Within r2SCAN+rVV10, non-crystalline Si$_{0.95}$Sr$_{0.05}$O$_{0.818}$N$_{0.755}$ (remark: a learned potential made the glass) is found to have a density of 2.809 g/cm3, a Young's modulus of 147 GPa, an average cation coordination number of 4.18, an average bond distance of 1.785 Å and a formation energy of -1.98 eV per atom. non-crystalline Ge$_{25}$As$_{14}$Sb$_{17}$Se$_{44}$ was studied in r2SCAN+rVV10 (remark: a learned potential made the glass), where its density equals 4.923 g/cm3, its Young's modulus equals 26.1 GPa, its CN_avg equals 2.87, its average bond distance equals 2.524 Å and its formation energy equals -0.0902 eV per atom. a-Fe$_{63}$Si$_{14}$B$_5$P$_{18}$ was studied in r2SCAN (remark: a learned potential made the glass), where its density equals 6.486 g/cm3, its CN_avg equals 11.1, its average bond distance equals 2.492 Å and its formation energy equals -0.0977 eV per atom. amorphous Sb30Se41S29 was studied in r2SCAN+rVV10 (remark: a learned potential made the glass), where its density equals 4.515 g/cm3, its Young's modulus equals 19.0 GPa, its average bond distance equals 2.524 Å and its formation energy equals -0.114 eV per atom. Within r2SCAN+rVV10, non-crystalline Zr$_{0.82}$Al$_{0.18}$O$_{1.12}$N$_{0.527}$ (remark: a learned potential made the glass) is found to have a density of 5.193 g/cm3, a Young's modulus of 146 GPa, an average cation coordination number of 5.75, an average bond distance of 2.108 Å and a formation energy of -2.90 eV per atom. non-crystalline Ge$_{18}$Se$_{82}$ was studied in a learned potential, where its density equals 3.990 g/cm3, its total atom concentration equals 30.88 atoms/nm³ and its ⟨CN⟩ equals 2.363. non-crystalline (Nb$_2$O$_5$)$_{0.435}$(ZrO$_2$)$_{0.473}$(Ta$_2$O$_5$)$_{0.092}$ was studied in r2SCAN+rVV10 (remark: a learned potential made the glass), where its density equals 5.046 g/cm3, its Young's modulus equals 80.8 GPa, its average cation coordination number equals 5.88, its average bond distance equals 2.022 Å and its formation energy equals -3.09 eV per atom. non-crystalline Si$_9$Te$_{77}$Se$_{14}$ was studied in r2SCAN+rVV10 (remark: a learned potential made the glass), where its density equals 5.210 g/cm3, its Young's modulus equals 16.7 GPa, its CN_avg equals 2.35, its average bond distance equals 2.683 Å and its formation energy equals 0.0242 eV per atom.